DFT results

| Compound | Symmetry | Case | Functional | Remark | Result |
|---|---|---|---|---|---|
| HfN | Fm-3m | free-standing 1.05 nm diameter [110] nanowire, 24 atoms per repeat, as Hf12N12 | PBEsol on rescaled r2SCAN geometries | this method missed its lab check on elements' work functions | work function Φ 3.80 eV |
| ditungsten nitride (W₂N) | I4₁/amd | freestanding 1.18-nm-thick (001)-oriented thin film, 18 atomic layers, both faces W-terminated and cut 0.14 Å above the next N layer | r2SCAN | this method missed its lab check on elements' work functions | work function Φ 3.93 eV |
| atomic B adlayer on Ir(100) | - | 1.19 nm² cell | rev-vdW-DF2 | - | work function Φ at 7.6 nm⁻² 5.65 eV; average QTAIM (Bader) charge per adsorbate at 7.6 nm⁻² 0.24 e |
| molybdenum monophosphide (MoP) | P6̄m2 | freestanding 1.13-nm-thick (112̄0)-oriented thin film, 7 atomic layers, with 5.6 H atoms/nm² adsorbed in an ordered layer on the top face | RPBE on rescaled r2SCAN geometries | this method missed its lab check on elements' work functions | (Φ_top + Φ_bottom)/2 4.59 eV |
| adlayer of ZrCp on Al-terminated D023-ZrAl3(110) | - | 2.45 nm² cell | rev-vdW-DF2 | - | work function Φ at 0.4 nm⁻² 4.15 eV; average QTAIM (Bader) charge per adsorbate at 0.4 nm⁻² 0.65 e; work function Φ at 0.8 nm⁻² 4.11 eV; average QTAIM (Bader) charge per adsorbate at 0.8 nm⁻² 0.64 e; work function Φ at 1.6 nm⁻² 4.08 eV; average QTAIM (Bader) charge per adsorbate at 1.6 nm⁻² 0.63 e |
| NbSi2 | P6222 | free-standing 1.76 nm thick (0001) film, 8 atomic layers | r2SCAN | this method missed its lab check on elements' work functions | work function Φ 4.00 eV |
| rhodium monosilicide (RhSi) | P2₁3 | isolated [100] nanowire with a diameter of 1.69 nm, made, 82 atoms per repeat, as Rh41Si41 | r2SCAN | this method missed its lab check on elements' work functions; partly reconstructed from the ideal cut | work function Φ 4.70 eV |
| cobalt metal (Co) | Fm3̄m | isolated [110] nanowire with a diameter of 0.99 nm, made, 18 atoms per repeat | RPBE on rescaled PBEsol geometries | this method missed its lab check on elements' work functions | work function Φ 4.32 eV |
| MeCp overlayer on Rh(100) | - | 1.82 nm² cell | rev-vdW-DF2 | - | work function Φ at 2.2 nm⁻² 3.83 eV; average QTAIM (Bader) charge per adsorbate at 2.2 nm⁻² -0.27 e; work function Φ at 2.8 nm⁻² 3.71 eV; average QTAIM (Bader) charge per adsorbate at 2.8 nm⁻² -0.31 e |
| palladium monosilicide (PdSi) | Pnma | freestanding 0.69-nm-thick (010)-oriented thin film, 4 atomic layers | r2SCAN | this method missed its lab check on elements' work functions | work function Φ 4.66 eV |
| initially bare Ru(10-10), after adsorbing 8.7 Cl per nm² | - | 0.92 nm² cell | rev-vdW-DF2//r2SCAN+rVV10 | r2SCAN+rVV10 missed its lab check on level shifts; r2SCAN+rVV10's magnetism here may be an artefact | WF 4.91 eV; change in work function from the unmodified surface -0.10 eV |
| ZrN(100), starting from the clean surface, with 7.2 N per nm² each exchanged for 3 F | - | 0.84 nm² cell | rev-vdW-DF2//r2SCAN+rVV10 | a rebuilt layer, which a real surface needn't reach | WF 5.26 eV; change in work function from the unmodified surface 2.54 eV |
| niobium monophosphide (NbP) | I4₁md | freestanding 0.67-nm-thick (100)-oriented thin film, 4 atomic layers, with 2.6 H atoms/nm² adsorbed in an ordered layer on the top face | RPBE on rescaled r2SCAN geometries | this method missed its lab check on elements' work functions | (Φ_top + Φ_bottom)/2 4.46 eV |
| Ru₂Al₃ | I4/mmm | freestanding 0.22-nm-thick (110)-oriented thin film, 1 atomic layer | r2SCAN | this method missed its lab check on elements' work functions; magnetic here, unlike the bulk, perhaps spuriously | work function Φ 4.64 eV |
| Cu₂Al₃ | P3̄m1 | isolated [101̄0] nanowire with a diameter of 0.74 nm, made, 21 atoms per repeat, as Al13Cu8 | RPBE on rescaled r2SCAN geometries | this method missed its lab check on elements' work functions; partly reconstructed from the ideal cut | work function Φ 4.18 eV |
| Pt₂Al₃ | P3̄m1 | freestanding 0.8-nm-thick (101̄0)-oriented thin film, 7 atomic layers, both faces Al-terminated | RPBE on rescaled r2SCAN geometries | this method missed its lab check on elements' work functions | work function Φ 3.76 eV |
| nickel (Ni) | Fm3̄m | freestanding 1.4-nm-thick (111)-oriented thin film, 7 atomic layers | PBEsol | this method missed its lab check on elements' work functions | work function Φ 5.22 eV |
| Ni2Al3 | P-3m1 | free-standing 0.76 nm thick (10-10) film, 7 atomic layers, both faces Al-terminated | RPBE on rescaled r2SCAN geometries | this method missed its lab check on elements' work functions | work function Φ 3.94 eV |
| an adlayer of MoO2 on Mo(111) | - | 1.2 nm² cell | rev-vdW-DF2 | - | work function Φ at 8.3 nm⁻² 5.97 eV; average QTAIM (Bader) charge per adsorbate at 8.3 nm⁻² -0.56 e; work function Φ at 10.0 nm⁻² 5.67 eV; average QTAIM (Bader) charge per adsorbate at 10.0 nm⁻² -0.48 e; work function Φ at 10.8 nm⁻² 5.89 eV; average QTAIM (Bader) charge per adsorbate at 10.8 nm⁻² -0.39 e |
| TaSi2 | P6222 | free-standing 0.65 nm diameter [0001] nanowire, 15 atoms per repeat, as Ta5Si10 | RPBE on rescaled r2SCAN geometries | this method missed its lab check on elements' work functions; partly reconstructed from the ideal cut | work function Φ 4.35 eV |
| Os₂Al₃ | I4/mmm | freestanding 1.76-nm-thick (110)-oriented thin film, 8 atomic layers | RPBE on rescaled r2SCAN geometries | this method missed its lab check on elements' work functions | work function Φ 4.69 eV |
| niobium monoarsenide (NbAs) | I4₁md | freestanding 4.12-nm-thick (001)-oriented thin film, 28 atomic layers, unlike faces with the top one Nb-terminated | PBEsol on rescaled r2SCAN geometries | this method missed its lab check on elements' work functions | (Φ_top + Φ_bottom)/2 4.46 eV |
| ruthenium monosilicide (RuSi) | Pm3̄m | isolated [110] nanowire with a diameter of 0.96 nm, made, 24 atoms per repeat, as Ru12Si12 | RPBE on rescaled r2SCAN geometries | this method missed its lab check on elements' work functions | work function Φ 4.30 eV |
| TiSi2 | Fddd | free-standing 0.87 nm thick (111) film, with a the shortest axis and c the longest, 14 atomic layers, both faces Si-terminated and cut 0.28 Å above the next Si layer, with 4.4 F atoms/nm² adsorbed in an ordered layer on the top face | r2SCAN | this method missed its lab check on elements' work functions | (Φ_top + Φ_bottom)/2 5.15 eV |
| acac overlayer on the mixed Al/Rh termination of RhAl(110) | - | 1.01 nm² cell, acac: acetylacetonate | rev-vdW-DF2 | a lone adsorbate has a lower form | work function Φ at 1.0 nm⁻² 3.92 eV; average QTAIM (Bader) charge per adsorbate at 1.0 nm⁻² -0.97 e |
| initially bare W(110), after adsorbing 3.5 I per nm² | - | 0.85 nm² cell | rev-vdW-DF2//r2SCAN+rVV10 | r2SCAN+rVV10 missed its lab check on level shifts | WF 4.18 eV; change in work function from the unmodified surface -0.82 eV |
| scandium trialuminide (Al₃Sc) | Pm3̄m | freestanding 1.3-nm-thick (110)-oriented thin film, 9 atomic layers, both faces Al-terminated, with 4.2 H atoms/nm² adsorbed in an ordered layer on the top face | RPBE on rescaled r2SCAN geometries | this method missed its lab check on elements' work functions | (Φ_top + Φ_bottom)/2 3.96 eV |
| tantalum monophosphide (TaP) | I4₁md | isolated [100] nanowire with a diameter of 1.7 nm, made, 48 atoms per repeat, as Ta24P24 | PBEsol on rescaled r2SCAN geometries | this method missed its lab check on elements' work functions | work function Φ 4.22 eV |
| osmium (Os) | P6₃/mmc | freestanding 1.08-nm-thick (0001)-oriented thin film, 5 atomic layers, with 7.7 H atoms/nm² adsorbed in an ordered layer on the top face | RPBE on rescaled r2SCAN geometries | this method missed its lab check on elements' work functions | (Φ_top + Φ_bottom)/2 5.02 eV |
| diplatinum silicide (Pt₂Si) | I4/mmm | isolated [001] nanowire with a diameter of 0.63 nm, made, 12 atoms per repeat, as Pt8Si4 | PBEsol on rescaled r2SCAN geometries | this method missed its lab check on elements' work functions | work function Φ 5.08 eV |
| initially bare Al(100), after adsorbing 6.3 Br per nm² | - | 1.27 nm² cell | RPBE//r2SCAN+rVV10 | a rebuilt layer, which a real surface needn't reach; r2SCAN+rVV10 missed its lab check on level shifts | WF 5.38 eV; change in work function from the unmodified surface 1.14 eV |
| initially clean Au(111) after adsorption of 6.9 F atoms per nm² | - | 0.87 nm² cell | r2SCAN+rVV10 | a rebuilt layer, which a real surface needn't reach; this method missed its lab check on level shifts | WF 6.83 eV; change in work function from the unmodified surface 1.56 eV |